First-principles data

Pd2AlGa (P4/mmm, no. 123) / PBEsol / B0: 168 GPa
Sc2AuAl3 (Pmm2) / MACE-MPA-0 (machine-learned potential) / B0: 88 GPa
Mg2YNi2 (I4/mmm) / HSE06 / B0: 74 GPa
LiTlTiF6 (P312, no. 149) / PBEsol / B0: 29 GPa
CaPt3Al2 (P6/mmm) / optB88-vdW / B0: 136 GPa
Cs8AsPI2 (C2/m) / PET-OMat-S (machine-learned potential) / B0: 6 GPa
YNiHgGe2 (I-4m2, no. 119) / PBEsol / B0: 103 GPa
AlZr3Ti2 (P4/mmm, no. 123) / HSE06 / B0: 104 GPa
Hf4ZnCu (P4/mmm, no. 123) / SevenNet-0 (machine-learned potential) / B0: 106 GPa
SrLaNi2N2 (P-4m2, no. 115) / PET-OMat-S (machine-learned potential) / B0: 101 GPa
ZrTaTi2Ge2 (P4mm, no. 99) / HSE06 / B0: 159 GPa
Ti5CN4 (P-6m2, no. 187) / MACE-MPA-0 (machine-learned potential) / B0: 282 GPa
Ta3WNi2 (Fmm2, no. 42) / MACE-MPA-0 (machine-learned potential) / B0: 255 GPa
BeCdSSe (Pmm2, no. 25) / LDA / B0: 75 GPa
In3Ga2As5 (Imm2, no. 44) / PBEsol / B0: 60 GPa
BaCaAs2 (P-6m2, no. 187) / PBEsol / B0: 43 GPa